We ran r2SCAN on AuB3 (space group P-6m2) (on the lattice of IrB3) and found that its resistivity from phonons at 300 K (in the basal plane) is 10.45 μΩ cm, its resistivity from phonons at 300 K (along c) is 7.475 μΩ cm, its electron-phonon coupling constant λ is 0.171 and its electrons' mean free path at 300 K is 32.13 nm.